Computed values

compound; space group; system; experiment; functional; remark; result
tetragonal ZrGa3; I4/mmm, No. 139; (100) slab, thickness t = 5.9 Å; -; GGA-PBEsol; -; work function 4.16 eV
trigonal ZrSeTe; P3m1, No. 156; -; -; PBE+D3(BJ); -; formation energy -1.11 eV per atom
monoclinic Ge3SSeTe; Cm, No. 8; (010) slab, thickness t = 8.0 Å; -; DFT-LDA; -; ionization energy 5.08 eV
trigonal ordered Sc0.5Al0.5N; P-3m1, No. 164; Ga-for-Al substitution (site 1 of 2), substitution level 1/12; -; rev-vdW-DF2; doubtful: it includes the strain energy of another functional's geometry; substitution energy 2.47 eV
monoclinic CSi2; Cm, No. 8; -; -; PET-OMAD-S (machine-learned potential); -; bulk modulus 143 GPa
monoclinic PdAuSn6Bi2; P2, No. 3; -; -; PET-MAD-S 1.6 (machine-learned potential); -; bulk modulus 54 GPa
monoclinic In2GaAl3P6; Cm, No. 8; neutral P-site vacancy (site 4 of 4), supercell size: 36 atoms; -; PW91; doubtful; "net spin moment of the cell 0.440 μB; largest spin moment on one atom 0.051 μB"
orthorhombic TiMnSi2; Pmn21, No. 31; (100) slab, thickness t = 5.6 Å; -; GGA-PBEsol; -; work function 4.49 eV
SnGeSe4; P2/m; -; -; PBE+D3(BJ); -; volume 23.8 Å³ per atom
trigonal LiTi3S6; P-3m1, No. 164; -; -; GFN1-xTB (tight binding); doubtful: it relaxed to a cell whose proportions differ from the given one's by over 8%; density of states within about 0.4 eV of the Fermi level 0.822 states/eV per atom
trigonal ordered InP0.5Sb0.5; P3m1, No. 156; -; -; GGA-PBE; -; bulk modulus 45 GPa
α-cadmium(II) sulfate; -; (100) slab, thickness t = 6.6 Å; -; PW91; -; ionization energy 7.72 eV
L11 NiCu; -; neutral Ni-site vacancy, supercell size: 32 atoms; -; DFT-LDA; -; "net spin moment of the cell 1.414 μB; largest spin moment on one atom 0.127 μB"
hexagonal HCdOCl; P63mc, No. 186; -; -; GGA-PBEsol; -; "calculated widest gap near the Fermi level 2.423 eV; calculated gap between filled and empty levels 2.423 eV"
cubic Co3Fe; Pm-3m, No. 221; -; -; PET-OMat-S (machine-learned potential); -; bulk modulus 183 GPa
tetragonal Te5Se3; I4/mmm, No. 139; -; -; PET-OMat-S (machine-learned potential); -; bulk modulus 58 GPa
B1 hafnium monocarbide; -; (110) slab, thickness t = 4.9 Å; HfC (phase not stated): mean surface energy 2.13 J/m² (1723 K, multiphase equilibrium); DFT-LDA; -; surface energy 4.18 J/m²
rhombohedral BiSbTe3; R3m, No. 160; two-dimensional structure, 1L; -; HSE06@PBE; doubtful; ionization energy 5.24 eV
Li2O; R-3m; N substituting for O, under +2% of biaxial strain in the (111) plane, 12.5% N; -; r²SCAN; -; "net spin moment of the cell 1 μB; largest spin moment on one atom 0.551 μB"
In2GaS3; -; two-dimensional structure; -; GGA-PBEsol; -; "mean distance to the nearest neighbour 2.386 Å; height between the outermost atoms 4.983 Å; lattice constant a 6.486 Å; mean distance from In to its 4 nearest neighbours 2.565 Å; mean distance from Ga to its 4 nearest neighbours 2.395 Å"
zinc-blende gallium(III) nitride; F-43m, No. 216; (110) slab, thickness t = 6.4 Å; GaN (P63mc): electron affinity 4.1 eV; GGA-PBEsol; -; electron affinity 4.22 eV
ε-Ag3Sn; -; (100) slab, thickness t = 7.1 Å; -; GGA-PBEsol; doubtful: the k-mesh, or the interpolation on it, may be too coarse; density of states within about 0.2 eV of the Fermi level 0.304 states/eV per atom
monoclinic Sn3PtSe8; C2/m, No. 12; two-dimensional structure, 1L; -; PBE0@PBE; -; ionization energy 6.67 eV
monoclinic VNbSe5; P2/m, No. 10; -; -; PET-MAD-S 1.6 (machine-learned potential); -; volume 28.6 Å³ per atom
tetragonal LiPbN; P42/mmc, No. 131; -; -; GGA-PBE; -; "elastic constant C33 106.4 GPa; elastic constant C44 2.28 GPa; Poisson's ratio (Hill average) 0.413"
rhombohedral ordered GaTe0.5Se0.5; R3m, No. 160; I-for-Te substitution, biaxially strained by -1% in the ordered crystal's own (0001) plane, 1 out of 7; -; PBE+D3(BJ); -; "lattice constant a 3.899 Å; lattice constant c 24.53 Å; mean distance from the doped site to its 3 nearest neighbours 2.791 Å; change in volume per atom 0.147 %"
tetragonal ordered Hf0.25Zr0.75O2; I-42m, No. 121; N-for-O substitution (next to 1 Hf and 1 Zr), substitution level 1/16; -; r²SCAN; doubtful; net spin moment of the cell 1 μB
cubic CaTaFe4; F-43m, No. 216; neutral Ca-site vacancy, supercell size: 24 atoms; -; GGA-PBEsol; -; "mean outward shift of the defect site's first shell of neighbours -0.102 Å; largest shift of a host atom 0.263 Å"
anti-CdI2-type disilver fluoride; -; neutral F-site vacancy, supercell size: 27 atoms; -; r²SCAN; -; "mean outward shift of the defect site's first shell of neighbours -0.036 Å; largest shift of a host atom 0.045 Å"
monoclinic Mg5AgAuZn5; Pm, No. 6; -; -; GGA-PBEsol; -; "density 5.904 g/cm³; mean distance to the nearest neighbour 2.765 Å; lattice constant a 5.157 Å; lattice constant b 2.999 Å; lattice constant c 13.70 Å; β of the conventional cell 90.27 °"
InGa2P3; I-4m2; neutral O interstitial, 30-atom cell, from the pure elements; -; r2SCAN+D3(BJ); doubtful: it includes the strain energy of another functional's geometry; formation energy -1.47 eV
tetragonal CoRu; P4/mmm, No. 123; (110) slab, thickness t = 7.2 Å; -; GGA-PBEsol; -; "density of states within about 0.2 eV of the Fermi level 1.548 states/eV per atom; spin polarisation near the Fermi level -3.68 %"